crystal  symmetry  case  functional  remark  result  measured
Sc7CrW12O48 (scandium chromium tungsten oxide)  P1  -  HSE06 hybrid DFT  -  computed bandgap energy 4.99 eV  -
HfNb2Re  Fm-3m  -  r2SCAN meta-GGA  -  B_0 202 GPa  -
indium(III) antimonide  -  (110) facet  DD-RSH-CAM, as a correction to r²SCAN+rVV10  -  DD-RSH-CAM ionization potential 4.74 eV; E_vac − E_CBM (DD-RSH-CAM) 4.06 eV  ionisation energy 4.77 eV (single crystal, (110) face, 300 K, p-type, 5e14 cm-3, photoelectric emission), electron affinity 4.59 eV (single crystal, (110) face, photoelectric threshold minus gap)
AgBi5Nb4O18 (silver bismuth niobium oxide)  Cm  -  the study of doping limits (r²SCAN, against HSE06's band edges)  -  n-type Fermi-level limit below E_C 2.03 eV; p-type pinning level E_pin − E_VBM 1.58 eV  -
K5Se3 (potassium selenide)  I4/m  -  the study of doping limits (r²SCAN+rVV10, against HSE06's band edges)  -  n-type Fermi-level limit below E_C 0.76 eV; p-type pinning level E_pin − E_VBM -0.10 eV  -
fergusonite gadolinium niobate  -  -  r2SCAN meta-GGA  -  D_calc 6.85 g/cm3; formation energy ΔE_cp relative to the most competing phases -113 meV/atom; cohesive energy (E_coh) 7.05 eV/atom  -
Mn6GeSi  C2/m  -  r2SCAN meta-GGA  -  site magnetic moment (max.) 3.47 μB; spontaneous magnetization 0.00 T; abs(P(E_F)) 0.00 %  -
Ra7Mn6O19  C2/m  -  r2SCAN meta-GGA  -  atomic volume 14.2 A^3/atom  -
Y3Ni2Ga9 intermetallic  Immm  -  RPBE  −0.38 eV on another face  DFT-RPBE adsorption energy E_ads of H -0.15 eV  -
BiCuTe2  P3m1  -  r²SCAN+rVV10  -  atomic volume 29.1 A^3/atom  -
Fe13Ge2 (iron germanide)  P-1  (131) facet  r2SCAN meta-GGA  -  surface energy per unit area 2.21 J/m²  -
FeGaGe (iron gallium germanide)  I4mm  -  r2SCAN meta-GGA  -  magnetic moment 0.00 Bohr magnetons per atom  -
GeSbTe3  R3m  (01-18) facet  r²SCAN+rVV10  -  surface energy per unit area 0.34 J/m²  -
Cs2GeTe3  C2/m  -  HSE06 hybrid DFT  -  computed bandgap energy 1.46 eV  -
Hf3AlB8  P6/mmm  -  r2SCAN meta-GGA  -  magnetic moment 0.00 Bohr magnetons per atom  -
GePN3  P2_1  -  r²SCAN+rVV10  -  enthalpy of formation -0.33 eV/atom  -
Sr24V15O60(PO4)  R3m  -  r2SCAN meta-GGA  -  magnetic moment 0.00 Bohr magnetons per atom  -
monoclinic indium vanadate  C2/m  -  r²SCAN+rVV10  -  D_calc 4.64 g/cm3; formation energy ΔE_cp relative to the most competing phases 26 meV/atom; cohesive energy (E_coh) 5.45 eV/atom  InVO4 (phase not stated): density 4.61 g/cm³ (crystalline phase)
Ba2GeTe2Se2  P21/m  -  r²SCAN+rVV10  -  B_0 30 GPa  -
Gd4Na5Si4O16F  I-4  -  r2SCAN meta-GGA  -  modulus of rigidity (G) 50 GPa; elastic modulus (E) 130 GPa  -
BaBiO5N  Cm  (13-1) facet  r²SCAN+rVV10  -  surface energy per unit area 0.51 J/m²  -
CsCu4S3 (cesium copper sulfide)  P4/mmm  -  r2SCAN meta-GGA  -  D_calc 5.31 g/cm3; formation energy ΔE_cp relative to the most competing phases 14 meV/atom; cohesive energy (E_coh) 3.67 eV/atom; Fermi-level density of states 0.49 per eV per atom  -
InCdPS  R3m  N on the S site  the study of a defect (r²SCAN+rVV10, against HSE06's band edges)  -  ΔH_f of the defect at E_F = E_VBM + E_g/2 in its most favorable growth limit 2.32 eV  -
PrB2O4Cl  P-1  -  derived from a search for surface states (r²SCAN)  4f levels left out  bulk bandgap retention at the surface with a semilocal functional 97 %  -
Cu2MgO4 (copper magnesium oxide)  I4_1/a  -  HSE06 hybrid DFT  -  computed E_g (direct) 2.21 eV; D_calc 5.33 g/cm3; formation energy ΔE_cp relative to the most competing phases 186 meV/atom  -
ZrMo7S16 (zirconium molybdenum sulfide)  Cm  -  r²SCAN+D4  -  B_0 55 GPa  -
Y16NiSi31 (yttrium nickel silicide)  Fmm2  without spin polarization  r2SCAN meta-GGA  -  atomic volume 19.1 A^3/atom  -
Hf2Ta2C3 (hafnium tantalum carbide)  R-3m  (10-17) facet  PET-MAD, on structures that it relaxed and DFT didn't  on (10−17), with the saddle 0.66 eV below the gas  activation energy for dissociative chemisorption of H2O(g) (ML potential energies and geometries) 0.00 eV  -
CaSnF6  R-3  -  r2SCAN meta-GGA  -  modulus of rigidity (G) 13 GPa; elastic modulus (E) 24 GPa  -
Sr2CuSi (strontium copper silicide)  R3m  (0001) facet  r²SCAN+rVV10  -  surface energy per unit area 0.44 J/m²  -
tetracalcium trialuminate  I-43m  -  HSEsol  -  magnetic moment 0.00 Bohr magnetons per atom  -
Fe3Pd8 intermetallic  C2/m  (113) facet  RPBE  -  DFT-RPBE adsorption energy E_ads of O 0.80 eV; RPBE-calculated adsorption energy E_ads for CO -1.10 eV; relative adsorption energy E_ad(O) − E_ad(CO) at the RPBE level 1.896 eV  -